Simulation summary

With PBEsol, we obtain for the band of the O-H stretch of weakly hydrogen-bonded OH bonded to Si (the lower in wavenumber of 2 such; 2 modes per cell) at the reacting site before the step O-H* + HfCl4 → O-HfCl3* + HCl on α-cristobalite SiO2(101) with 4.9 single silanols per nm² (1.6 nm² cell) (remark: not checked against measurements) an I_IR per cell (E ⊥ surface) of 30 km/mol. Calculations on the band of the twist of NH2 bonded to Hf and Si (mixed with the rock of NH2 bonded to Hf and Si; the lower in wavenumber of 2 such; one mode per cell) at the reacting site after the step N-H* + N-HfCl3* → (N)2HfCl2* + HCl (earlier: HfCl4 binds at N-H and loses Cl as HCl) on β-Si₃N₄(0001) covered with NH₂ (6.0 nm⁻²) and NH (6.0 nm⁻²) (1.5 nm² cell) with r2SCAN+rVV10 (remark: not checked against measurements; the product may have lower forms) yield an I_IR per cell (E ⊥ surface) of 0.7 km/mol.